First-principles data

- Mn substituting for Ti at the coincidence interface of C54 TiSi2(001) with two sheets of graphene, most stable site, one solute atom per 0.59 nm², matched at 1:4 surface cells, rotated by 0.1°, graphene strained by -2.8% and -3.4%, with a the shortest axis and c the longest: r2SCAN+rVV10 (remark: an idealized interface, with no sites tried inside the graphene) minimum Mn-Si distance from the solute 2.36 Å, minimum Mn-Ti distance from the solute 3.03 Å, Bader charge of the Mn solute 0.29 e, atomic magnetic moment of the Mn solute, Hirshfeld partitioning 2.58 Bohr magnetons, Voronoi polyhedral volume of the Mn solute atom 15.2 Å³